First-principles data

Calculations on Rb2As3 (Fmmm, orthorhombic) with r2SCAN+rVV10 yield a ρ of 3.81 g/cm³, a formation energy ΔEcp relative to the most competing phases of -23 meV per atom and an E_coh of 2.71 eV atom⁻¹.